Calculations on the aqueous cleavage of the Si-Br bond of Si(SiH3)3-Br (a cluster model of silicon after a halogen's etch) by water (2 further explicit waters, in pure water, associative path) with ωB97M-V/SMD//B3LYP-D4 (remark: this method missed its lab check) yield a ΔG_RC relative to isolated reactants (T = 25 °C) of 19.6 kJ mol⁻¹, a ΔG_IM relative to the sum of the isolated reactants (adduct intermediate, T = 25 °C) of 9.9 kJ mol⁻¹, a ΔG_TS2 (Si-Br breaking + H transfer, T = 25 °C, relative to the free reactants) of 18.0 kJ mol⁻¹ and a product-complex free energy at 25 °C, referenced to the free reactants of 14.6 kJ mol⁻¹.
Calculations on interstitial Si in luzonite Ga3AlAs4 (space group P-43m) (an ordered alloy) with DFT (r2SCAN) (remark: the guest may have taken a host atom's site) yield a QTAIM charge of the Si atom with the defect in the +4 charge state of 1.15 e.